NiSi (space group Pnma), stoichiometric crystal by r2SCAN + transition-state theory with r2SCAN vibrations (remark: this method missed its lab check on diffusion in compounds; a lower path may exist) -> ΔV* for diffusion of whole formula units ∥ a (net transport, not tracer) 0.69 atomic volumes